Simulation summary

fluorite-type GdH₂ | r2SCAN | ε2^inter(3 eV): 4.6 | ε2^inter(5 eV): 4.2